Relaxed structures from a DFT study of these cases:
- the etch step (*Ge)2(*GeH)GeH + F2(g) → (*Ge)2(*GeH)GeF + HF(g) (F2 replacing H) on Ge(100)-(2×1), with one H on each dimer atom
- the etch step F2(g) → F (on a further Ge) + F (on the site's neighbour H), with the surface's Ge-H (the named bond) parted, which frees HF (the first reaction of F2 near the Ge-H end group's bond of (*Ge)2(*GeH)GeH) on Ge(100)-(2×1), with one H on each dimer atom

They can include metastable forms, forms that only their symmetry keeps from distorting, and reference structures, such as a clean host or a free molecule. Many lattices were held, and may come from another functional. Learned potentials proposed many of the starting structures, and made any amorphous part.

A slab (2 F, 56 Ge and 24 H atoms), relaxed in r2SCAN+rVV10 with the first 32 atoms held:
82
Lattice="11.3135 0 0 0 11.3135 0 0 0 27.5" pbc="T T F"
H 3.677 0.849 6.007
H 9.331 0.846 6
H 4.808 1.98 6.007
H 10.467 1.982 6
H 0.846 3.674 6
H 6.505 3.677 6.007
H 1.982 4.811 6
H 7.637 4.808 6.007
H 3.674 6.503 6
H 9.334 6.505 6.007
H 4.811 7.639 6
H 10.465 7.637 6.007
H 0.849 9.334 6.007
H 6.503 9.331 6
H 1.98 10.465 6.007
H 7.639 10.467 6
Ge 2.828 0 6.937
Ge 8.485 0 6.937
Ge 0 2.828 6.937
Ge 5.657 2.828 6.937
Ge 2.828 5.657 6.937
Ge 8.485 5.657 6.937
Ge 0 8.485 6.937
Ge 5.657 8.485 6.937
Ge 1.414 1.414 8.352
Ge 7.071 1.414 8.352
Ge 4.243 4.243 8.352
Ge 9.899 4.243 8.352
Ge 1.414 7.071 8.352
Ge 7.071 7.071 8.352
Ge 4.243 9.899 8.352
Ge 9.899 9.899 8.352
Ge 5.665 0 9.76
Ge 11.31 0.009 9.772
Ge 2.813 2.843 9.768
Ge 8.522 2.793 9.756
Ge 0.008 5.639 9.763
Ge 5.631 5.687 9.76
Ge 2.83 8.484 9.765
Ge 8.452 8.512 9.765
Ge 4.181 1.361 11.127
Ge 7.079 4.234 11.064
Ge 9.888 7.082 11.108
Ge 1.458 9.944 11.144
Ge 1.406 4.239 11.245
Ge 4.242 7.101 11.244
Ge 7.056 9.914 11.248
Ge 9.915 1.405 11.263
Ge 5.682 2.789 12.407
Ge 8.492 5.605 12.474
Ge 0.011 8.5 12.452
Ge 3.005 11.139 12.619
Ge 0.046 2.794 12.726
Ge 2.8 5.701 12.681
Ge 5.63 8.527 12.719
Ge 8.498 11.29 12.716
Ge 4.269 4.151 13.916
Ge 1.55 1.272 13.972
Ge 6.993 1.459 13.997
Ge 9.886 4.305 14.015
Ge 7.18 7.093 13.996
Ge 1.336 7.179 14.023
Ge 9.999 9.821 14.028
Ge 4.415 9.734 14.517
Ge 6.284 5.051 14.919
Ge 8.033 3.286 15.236
Ge 3.382 2.293 15.25
Ge 10.809 6.179 15.285
Ge 9.052 7.95 15.301
Ge 0.539 10.795 15.303
Ge 5.186 0.579 15.388
Ge 2.256 8.986 15.4
F 5.435 8.761 15.765
H 3.044 2.833 16.681
H 8.239 3.038 16.746
H 11.192 5.791 16.732
H 8.617 8.303 16.737
H 0.107 11.197 16.735
H 5.653 0.477 16.86
H 2.406 8.504 16.864
H 4.49 4.247 17.114
F 5.231 4.795 17.272
